DFT results

zinc-blende aluminum phosphide (space group F-43m, No. 216), Si_i, +2 charge state, 1 × 10²⁰ defects per cm³, excluding phonon scattering by free carriers | HSE06 (partly with r2SCAN force constants) + T-matrix and Boltzmann transport (remark: the same calculation in r2SCAN missed its lab check on dopants that give free carriers; the defect's scattering is probably a little low; rough, as an atom is too loosely held to be harmonic) | k_L (T = 200 K): 49.9 W/m-K | k_L (T = 400 K): 32.2 W/m-K | k_L (T = 600 K): 24.2 W/m-K
bixbyite indium oxide (space group Ia-3, No. 206), Rh_In, indium site of S6 point symmetry, uncharged, [defect] = 1 × 10²⁶ m⁻³ | HSE06 (partly with r2SCAN force constants) + T-matrix and Boltzmann transport (remark: the same calculation in r2SCAN missed its lab check) | k_L (T = 200 K): 20.9 W/m-K | k_L (T = 400 K): 9.03 W/m-K | k_L (T = 600 K): 6.08 W/m-K
zinc-blende GaAs (space group F-43m), H on As's site, neutral, H relaxed off the site, like an interstitial beside a vacancy, 1e20 defects/cm³ | HSE06 (partly with r2SCAN force constants) + T-matrix and Boltzmann transport (remark: the same calculation in r2SCAN missed its lab check; from a small supercell, whose images affect the defect strongly; rough, as an atom is too loosely held to be harmonic) | k_L (T = 200 K): 16.9 W/m-K | k_L (T = 400 K): 11.4 W/m-K | k_L (T = 600 K): 8.83 W/m-K
ZB indium arsenide, Li_i, +1 charge state, 1 × 10²⁰ defects per cm³, excluding phonon scattering by free carriers | HSE06 (partly with r2SCAN force constants) + T-matrix and Boltzmann transport (remark: the same calculation in r2SCAN missed its lab check on dopants that give free carriers; the defect's scattering is probably a little low) | k_L (T = 200 K): 34.7 W/m-K | k_L (T = 400 K): 16.6 W/m-K | k_L (T = 600 K): 10.5 W/m-K
cubic diamond (carbon), Al_i, -1 charge state, 1 × 10²⁰ defects per cm³, excluding phonon scattering by free carriers | r2SCAN + T-matrix and Boltzmann transport (remark: this method missed its lab check on dopants that give free carriers) | k_L (T = 200 K): 1050 W/m-K | k_L (T = 400 K): 380 W/m-K | k_L (T = 600 K): 306 W/m-K
4H-silicon carbide, Zn_C, 4H, C(h) site, neutral charge state, 2 unpaired electrons, defect concentration 1×10²⁰ cm⁻³, directionally averaged | r2SCAN + T-matrix and Boltzmann transport (remark: this method missed its lab check; leaves out scattering by the defect's spin or reorientation; may not be converged in the phonon mesh) | k_L (T = 200 K): 198 W/m-K | k_L (T = 400 K): 98.6 W/m-K | k_L (T = 600 K): 70.9 W/m-K
wurtzite gallium nitride, B_N, charge state +4, off-site B (interstitial–vacancy-like), free-carrier scattering neglected, defect concentration 1×10²⁰ cm⁻³, directionally averaged | r2SCAN + T-matrix and Boltzmann transport (remark: this method missed its lab check on dopants that give free carriers; the defect's scattering is probably a little low; rough, as a distortion around the defect is nearly unstable) | k_L (T = 200 K): 70.6 W/m-K | k_L (T = 400 K): 43.0 W/m-K | k_L (T = 600 K): 33.5 W/m-K
zinc-blende Ge0.5Si0.5 (space group F-43m, No. 216), Mg_Si, ordered structure, -2 charge state, defect concentration 1×10²⁰ cm⁻³, electron-phonon scattering neglected | HSE06 (partly with r2SCAN force constants) + T-matrix and Boltzmann transport (remark: the same calculation in r2SCAN missed its lab check on dopants that give free carriers; the change in the bonds probably reaches beyond the atoms calculated; the real, disordered material conducts heat much less well) | k_L (T = 200 K): 71.7 W/m-K | k_L (T = 400 K): 41.6 W/m-K | k_L (T = 600 K): 31.1 W/m-K
wurtzite zinc oxide (space group P63mc, No. 186), Hf_Zn, +2 charge state, 1 × 10²⁰ defects per cm³, excluding scattering by free carriers, isotropic average | HSE06 (partly with r2SCAN force constants) + T-matrix and Boltzmann transport (remark: the same calculation in r2SCAN missed its lab check on dopants that give free carriers; the defect's scattering is probably a little low; the change in the bonds probably reaches beyond the atoms calculated) | k_L (T = 200 K): 38.5 W/m-K | k_L (T = 400 K): 21.8 W/m-K | k_L (T = 600 K): 15.1 W/m-K
β-Ga2O3 (space group C2/m), vacancy on O's site, fourfold O site, charge +2, no free-carrier scattering, 1e20 defects/cm³, averaged over directions | PBEsol (partly with r2SCAN force constants) + T-matrix and Boltzmann transport (remark: the same calculation in r2SCAN missed its lab check on dopants that give free carriers; the defect's scattering is probably a little low; a lower structure may have been missed; this charge state may not be the stable one) | k_L (T = 200 K): 21.0 W/m-K | k_L (T = 400 K): 10.5 W/m-K | k_L (T = 600 K): 7.14 W/m-K
rhombohedral indium gallium zinc oxide (space group R3m, No. 160), vacant Zn lattice site, ordered host, defect charge -2, defect density 1E20/cm³, carrier scattering of phonons omitted, direction-averaged | HSE06 (partly with r2SCAN force constants) + T-matrix and Boltzmann transport (remark: the same calculation in r2SCAN missed its lab check on dopants that give free carriers; the defect's scattering is probably a little low; the real, disordered material conducts heat much less well; a lower structure may have been missed; this charge state may not be the stable one) | k_L (T = 200 K): 29.4 W/m-K | k_L (T = 400 K): 14.2 W/m-K | k_L (T = 600 K): 9.50 W/m-K
rock-salt magnesium oxide, Bi_Mg, +1 charge state, 1 × 10²⁰ defects per cm³, excluding phonon scattering by free carriers | PBEsol (partly with r2SCAN force constants) + T-matrix and Boltzmann transport (remark: the same calculation in r2SCAN missed its lab check on dopants that give free carriers; the defect's scattering is probably a little low) | k_L (T = 200 K): 42.4 W/m-K | k_L (T = 400 K): 26.3 W/m-K | k_L (T = 600 K): 18.3 W/m-K